Computed values

* Au₆InSb₂Sr (Cmcm): r²SCAN computed electronic band gap Eg with SOC included 0.00 eV
* AlHfZn₁₁ (C2/m): r²SCAN principal EFG component Vzz at the Hf site -2.05 ×10²¹ V/m², (Vxx − Vyy)/Vzz at the Hf site 0.34, Hf quadrupolar coupling magnitude 167 MHz, Hf NQR frequency ν_NQR (highest line) 35.3 MHz, principal EFG component Vzz at the Al site -0.47 ×10²¹ V/m², (Vxx − Vyy)/Vzz at the Al site 0.16
* CuNi₉Zn₂ (P4/mmm): r²SCAN intensity reflection coefficient at 450 nm 59 %, intensity reflection coefficient at 550 nm 65 %, intensity reflection coefficient at 633 nm 66 %, intensity reflection coefficient at 650 nm 67 %
* Ni₃Y₄Zn (Pmm2): r²SCAN unscreened intraband plasma energy 3.29 eV, minimum principal-axis bare plasma energy ħω_p,min 2.04 eV, first (lowest) plasmon energy 13.00 eV, plasmonic quality factor −ε1/ε2 at 633 nm 0.27, solar-weighted absorptance of an optically thick sample 38 %, VLT (10 nm film) 27 %
* Cs₃SbSe₃ (P2₁3): r2SCAN+rVV10 5p-projected electron count per Cs site in the occupied bands 6.0, VBM-referenced center of mass of the occupied Cs 5p partial DOS -8.02 eV, 5s-projected electron count per Sb site in the occupied bands 1.7, VBM-referenced center of mass of the occupied Sb 5s partial DOS -8.38 eV, 5p-projected electron count per Sb site in the occupied bands 2.8, 4p-projected electron count per Se site in the occupied bands 5.0
* F₆LiSrTl (P312): r²SCAN principal EFG component Vzz at the Li site -0.062 ×10²¹ V/m², (Vxx − Vyy)/Vzz at the Li site 0.00, Li quadrupolar coupling magnitude 0.060 MHz, Li NQR frequency ν_NQR (highest line) 0.030 MHz, principal EFG component Vzz at the Tl site 7.04 ×10²¹ V/m², (Vxx − Vyy)/Vzz at the Tl site 0.00
* C4H10N2O2 (Pnma): r2SCAN+rVV10 2p-projected electron count per C site in the occupied bands 2.5, VBM-referenced center of mass of the occupied C 2p partial DOS -4.66 eV, 1s-projected electron count per H site in the occupied bands 0.6, VBM-referenced center of mass of the occupied H 1s partial DOS -5.40 eV, 2p-projected electron count per O site in the occupied bands 4.7, VBM-referenced center of mass of the occupied O 2p partial DOS -2.37 eV
* Nb3SeICl6 (P3m1): r2SCAN+rVV10 shifted to the HSE06 gap long-wavelength limit of the optical refractive index n∞ 2.56, ε∞ 6.57, n at 589 nm 2.42, Δn (long-wavelength limit) 0.339, optical birefringence at 589 nm 0.343, photon energy at which the direct absorption coefficient reaches 1 μm⁻¹ 1.63 eV
* C₆H₄ClNO₃ (P2₁/c): r2SCAN+rVV10 shifted to the HSE06 gap refractive index at 589 nm in a direction 49° from the a axis 1.53, refractive index n along [010] at λ = 589 nm 1.94, refractive index n for 589 nm light polarised at 37° to the c axis 2.15
* Ba₅Sb₃ (P6₃/mcm): r2SCAN+rVV10 shifted to the HSE06 gap refractive index for 589 nm light polarised normal to the c axis 3.92, n (E ∥ c, λ = 589 nm) 3.54
* Sr3RhIn3Sn2 (P-62m): r²SCAN nearest-neighbour Rh–In distance 2.97 Å, nearest-neighbour In–Sn distance 3.08 Å, nearest-neighbour Sr–Rh distance 3.10 Å
* Ba₂Ca₃Pd₄ (P2₁/c): r²SCAN Fermi-level DOS projected onto Ba 5d orbitals (per eV per Ba atom) 0.49, Fermi-level DOS projected onto Ca 3d orbitals (per eV per Ca atom) 0.29, Fermi-level DOS projected onto Pd 4d orbitals (per eV per Pd atom) 0.074